HfTe2 (space group P-3m1), two-dimensional crystal, thickness of 3 layers by PBE+D3(BJ) -> work function φ 4.75 eV
rock-salt ZrC (space group Fm-3m), (001) surface, 14.0 Å film by WC -> work function φ 4.06 eV; vs measured: ZrC (Fm-3m): work function 3.9 eV
marcasite-type RuP2 (space group Pnnm), (100) surface, 10.2 Å film by PBEsol -> work function φ 4.99 eV
MnNbC2(10-10) slab (space group P6_3/mmc), 9.8 Å slab by r2SCAN (remark: doubtful) -> work function φ 4.31 eV